Simulation summary

a Si dangling bond (backed by three N) with P in place of the Si near the interface of Si3N4 on the polar faces of GaN (1.0 Å into the amorphous Si3N4 from interface 2, the N face, (000-1), of GaN against Si3N4) was studied in HSE06 (remark: one site in one model), where its net spin magnetic moment in charge state -2 equals 0.00 μB, its closest-neighbor bond length of the P atom, to N, charge state -2 equals 1.813 Å and its net atomic charge on the P atom from IAO population analysis, charge state -2 equals 0.18 e.